DFT results

chalcopyrite-ordered GaAs₀.₅Sb₀.₅, (110)-oriented surface, 8.4 Å film
functional: GW (G0W0 from r2SCAN)
calculated band gap: 1.71 eV
measured: bulk GaAs0.5Sb0.5 (alloy, F-43m): band gap = 0.81 eV

Ga₄Ca (C2/m, no. 12), (010)-oriented surface, 12.1 Å film
functional: DFT (PBEsol)
calculated band gap: 0.00 eV

SnHf₃Se₈ (P2/m, no. 10), 2D sheet, 1 layer
functional: HSE06+D3
calculated band gap: 0.64 eV

Ni₂Co₅Fe (I4/mmm, no. 139), (100)-oriented surface, 3.5 Å film
functional: PBEsol+SOC
calculated band gap: 0.00 eV

AgCu4 (I4/mmm)
functional: hybrid DFT (HSE06)
calculated band gap: 0.00 eV

Ti₂CO, (110)-oriented film, about 8 Å thick, with Ni for the outermost Ti
functional: HISS
calculated band gap: 0.00 eV

Hf2MnIn (P4/mmm)
functional: vdW-DF-cx
calculated band gap: 0.00 eV

AgCuGeS₃ (P1, no. 1)
functional: BEEF-vdW
calculated band gap: 0.36 eV